open-framework Si (Si24), +3.38% shear strain between [010] and [001] by HSE06 → lowest zone-centre optic mode frequency (negative when imaginary) 61.23 cm⁻¹
ruthenium silicide RuSi in Pnma, on the lattice of NiSi by GGA-PBEsol → lowest zone-centre optic mode frequency (negative when imaginary) 144.2 cm⁻¹
InAl5AsSb5 in P3m1, +1.5% biaxial strain in the (11-20) plane by r²SCAN → lowest zone-centre optic mode frequency (negative when imaginary) 32.46 cm⁻¹
tin lead silicide Sn2PbSi5 in P-42m, -0.75% uniaxial strain along [001] by GGA-PBEsol → lowest zone-centre optic mode frequency (negative when imaginary) 50.50 cm⁻¹
chalcopyrite-type ZnGeP2 by LDA → lowest zone-centre optic mode frequency (negative when imaginary) 99.53 cm⁻¹
lithium zirconium oxide Li2ZrO3 in C2/c by GGA-PBEsol → lowest zone-centre optic mode frequency (negative when imaginary) 98.54 cm⁻¹, mean κ_lat (T = 300 K) 10.14 W m-1 K-1, mean phonon thermal conductivity κ_ph at 300 K, excluding phonon-isotope scattering 10.31 W m-1 K-1
CaGeN in P4/nmm, +3% uniaxial strain along [001], other dimensions held by HISS → lowest zone-centre optic mode frequency (negative when imaginary) 132.8 cm⁻¹
intermetallic Au2Cu2InSn in I4mm by HISS → lowest zone-centre optic mode frequency (negative when imaginary) 57.48 cm⁻¹
intermetallic CaY3Pt4Cd2 in C2 by GGA-PBEsol → lowest zone-centre optic mode frequency (negative when imaginary) 51.76 cm⁻¹
intermetallic V2Pb in I4/mmm, on the lattice of Ta2Pb by r²SCAN → lowest zone-centre optic mode frequency (negative when imaginary) 73.15 cm⁻¹
Pt3Se4Te2 in P3m1, at 1 GPa by rVV10 → lowest zone-centre optic mode frequency (negative when imaginary) 31.98 cm⁻¹
intermetallic Au5Ni in P4/mmm, on the lattice of Pt5Ni by GGA-PBEsol → lowest zone-centre optic mode frequency (negative when imaginary) 58.17 cm⁻¹
Sn3S2Se4 in P-3m1 by HSE06+D3 → lowest zone-centre optic mode frequency (negative when imaginary) 18.23 cm⁻¹
InTlCl2F4 in C2/m by PET-MAD-S 1.6 (machine-learned potential) → lowest zone-centre optic mode frequency (negative when imaginary) 51.21 cm⁻¹
Sn3S5Se in Cm by HSE06+D3(BJ) → lowest zone-centre optic mode frequency (negative when imaginary) 53.94 cm⁻¹
ε-Cu3Sn in Pmmn, +1.6% biaxial strain in the (001) plane, other dimensions held by r²SCAN → lowest zone-centre optic mode frequency (negative when imaginary) 90.46 cm⁻¹
barium strontium tin oxide BaSrSnO4 in Cmcm by GGA-PBEsol → lowest zone-centre optic mode frequency (negative when imaginary) -79.72 cm⁻¹, mean high-frequency relative permittivity 4.216, orientationally averaged refractive index in the long-wavelength limit 2.053
MoNa3O3F3 in R3, -4.5% biaxial strain in the (0001) plane by GGA-PBEsol → lowest zone-centre optic mode frequency (negative when imaginary) 133.5 cm⁻¹, mean high-frequency relative permittivity 2.598, orientationally averaged refractive index in the long-wavelength limit 1.612, birefringence Δn (n_e − n_o) -0.097
Rb4H4TeSSe2 in Cm by r²SCAN → lowest zone-centre optic mode frequency (negative when imaginary) 28.23 cm⁻¹, mean high-frequency relative permittivity 2.887, orientationally averaged refractive index in the long-wavelength limit 1.699
LaPtN in P42/mmc by GGA-PBEsol → lowest zone-centre optic mode frequency (negative when imaginary) -243.9 cm⁻¹
ScLaCN2O2 in P3m1 by SevenNet-l3i5 (machine-learned potential) → lowest zone-centre optic mode frequency (negative when imaginary) 96.43 cm⁻¹
TiIrCoGe in I-4m2 by r²SCAN → lowest zone-centre optic mode frequency (negative when imaginary) 120.3 cm⁻¹
intermetallic MoPt2Co in P4/mmm by HSE06 (remark: doubtful: differences from other cells or methods may come from unequal k-meshes, smearings or other settings) → lowest zone-centre optic mode frequency (negative when imaginary) 90.27 cm⁻¹
francium rubidium bromide FrRb3Br4 in Cmmm by GGA-PBEsol → lowest zone-centre optic mode frequency (negative when imaginary) 26.78 cm⁻¹, mean high-frequency relative permittivity 2.639, orientationally averaged refractive index in the long-wavelength limit 1.625